First-principles data

manganese diboride (P6/mmm, #191) (uniaxial strain ε = -1.2% along [0001]) was studied in DFT-PBEsol, where its uniaxial stress, positive in tension equals -3.720 GPa.

Hg₃Mn₄S₃Te₄ (R3m, #160) was studied in DFT-PBEsol, where its density of states within about 0.4 eV of the Fermi level equals 0.379 states/eV per atom, its spin polarisation near the Fermi level equals -49.96 % and its largest spin moment on one atom equals 4.358 μB.

GdAu₂Ge₂ (gadolinium gold germanide) (I4/mmm, #139) was studied in DFT-PBEsol, where its magnetic moment equals 1.4 μB per atom.

Within DFT-PBEsol, Ag₄InSn₂Sb (silver indium tin antimonide) (Pmm2, #25) (remark: without LO-TO splitting) is found to have a highest zone-center phonon of 148 cm⁻¹.

SrNi₂SiGe (I4mm, #107) was studied in MACE-MPA-0 (machine-learned potential), where its shear modulus (Hill average) equals 40.47 GPa, its Young's modulus (Hill average) equals 99.73 GPa, its elastic constant C11 equals 143.9 GPa, its elastic constant C12 equals 15.13 GPa, its elastic constant C13 equals 41.61 GPa and its elastic constant C33 equals 81.99 GPa.

KSbCl₄ (C2/m, #12) was studied in PBEsol+D3 (remark: doubtful: it relaxed to a cell whose proportions differ from the given one's by over 8%), where its bulk modulus equals 27 GPa.

Within DFT (LDA), L21 MnCo₂Al is found to have an orbital moment of the most magnetic element of 0.026 μB.

Within DFT-r2SCAN, CrNi2Al (P42/mmc) is found to have a formation energy of -0.3 eV per atom.

Within MACE-MPA-0 (machine-learned potential), CuVO3 (Im-3) (+1.6% biaxial strain in the (111) plane, other dimensions held) (remark: doubtful: the cells may differ in a second way, such as a distortion that only some of them made, so their differences needn't come from the stated change) is found to have an energy relative to the unstrained cell of 1.864 meV/atom and a mean in-plane stress, positive in tension of 4.214 GPa.

Within MACE-MPA-0 (machine-learned potential), MnCo₃Ga₂ intermetallic (P3̄m1, #164) (uniaxial strain ε = +1.2% along [11̄00]) is found to have an energy relative to the unstrained cell of 1.210 meV/atom and a uniaxial stress, positive in tension of 2.656 GPa.

Within PBEsol+D3(BJ), C₁₈H₁₄O₂S₂ (P1̄, #2) (external pressure of 4 GPa) (remark: doubtful) is found to have an electron effective mass of 0.92 electron masses.

Within GLLB-SC, α-tungsten trioxide (P4/nmm, #129) (+4.5% [100]/[001] shear strain) (remark: doubtful) is found to have a hole mass (harmonic mean over directions) of 1.567 m_e.

RhCo3Ni2Al6 (I4/mmm) was studied in MACE-MPA-0 (machine-learned potential), where its lowest optical phonon at the zone centre (negative if imaginary) equals 128.7 cm⁻¹.

Within SG4, LiNbCoAl (F-43m) is found to have a volume of 13 Å³ per atom.

LaFe₂Ga intermetallic (P6₃/mmc, #194) was studied in PET-OMat-S (machine-learned potential), where its elastic constant C44 equals 19.41 GPa, its Poisson's ratio (Hill average) equals 0.318, its longitudinal speed of sound in a polycrystal equals 4.364 km/s, its transverse speed of sound in a polycrystal equals 2.255 km/s and its elastic Debye temperature equals 280.1 K.

FeCo₈ intermetallic (I4/mmm, #139) was studied in DFT-PBEsol, where its volume equals 11 Å³ per atom.

Mo2Ru7Co3 (Pm) (+6.75% shear strain between [100] and [010]) was studied in r2SCAN+rVV10, where its magnetic moment equals 0.3 μB per atom.

La₃Au₃Bi₂AsH₃ (R3, #146) was studied in DFT-r2SCAN (remark: doubtful), where its electron effective mass equals 0.94 electron masses.

Within GFN1-xTB (tight binding), ordered NbW₀.₅Mo₀.₅Se₄ (Pmm2, #25) (uniaxial strain ε = +2.25% along [100]) (remark: doubtful: it relaxed to a cell whose proportions differ from the given one's by over 8%) is found to have a volume of 19 Å³ per atom.

Li₈Cu intermetallic (I4/mmm, #139) (+1% biaxial strain parallel to (100)) was studied in PET-OMat-S (machine-learned potential), where its volume equals 18 Å³ per atom.

thortveitite-type indium disilicate was studied in DD-PBE0, where its computed smallest direct gap equals 5.948 eV.

When unstrained GaS (P63/mmc) is measured, the band gap is 2.5 eV. β-gallium(II) sulfide (uniaxial strain ε = -0.75% along [112̄0]) was studied in optB88-vdW, where its computed band gap equals 1.8 eV.

Within DFT-HSE06, V₅IrSi₂ (vanadium iridium silicide) (P4̄m2, #115) (remark: doubtful: it includes the strain energy of another functional's geometry) is found to have a formation energy of -0.7 eV per atom.

Within DD-r2SCANH, C7H10O5 (P21) is found to have a computed band gap of 9.2 eV.

Within MACE-MPA-0 (machine-learned potential), Ti3MoPd2 (P-3m1) (remark: without LO-TO splitting) is found to have a highest zone-center phonon of 237 cm⁻¹.

Within DFT (LDA), CoRh₂S₄ (cobalt rhodium sulfide) (Fd3̄m, #227) is found to have a density of states within about 0.4 eV of the Fermi level of 0.564 states/eV per atom.

C₂₄H₁₅F₆O₈BiS₈ (P1̄, #2) was studied in HSE06+D3, where its computed band gap equals 0.9 eV.

niobium tetrafluoride (I4/mmm, #139) (+2% biaxial strain parallel to (001)) was studied in r2SCAN+D3(BJ), where its volume equals 14 Å³ per atom.

Within DFT-r2SCAN, AgCu₈ intermetallic (R3̄, #148) is found to have a volume of 12 Å³ per atom.

Rb₂SiH₆ (Fm3̄m, #225) (-3% biaxial strain parallel to (111), zero out-of-plane strain) was studied in PET-OMAD-S (machine-learned potential), where its energy relative to the unstrained cell equals 3.631 meV/atom and its mean in-plane stress, positive in tension equals -1.470 GPa.

IrPd intermetallic (I4₁/amd, #141) was studied in DFT-r2SCAN, where its bulk modulus equals 283 GPa.

HfVSn₂S₈ (hafnium vanadium tin sulfide) (P3m1, #156) (AFM, alternating (101̄0) planes) was studied in r2SCAN+D3(BJ) (remark: doubtful: it includes the strain energy of another functional's geometry), where its energy relative to the ferromagnetic start equals 74.80 meV per V atom.